Calculated properties

GGA-PBEsol predicts that Au2InGaS4 (space group P2221) has a ΔHf of -0.33 eV atom⁻¹.